HSE06 on r²SCAN geometries predicts that an O atom (bonded to 1 In and 2 Ga at 1.85 to 2.12 Å) in amorphous InGaZnO4 quenched at 270 K/ps (melt-quench model no. 2, without defects) (remark: such values missed their lab check; a learned potential made the glass) has a NQCC C_Q for ¹⁷O of 5.79 MHz.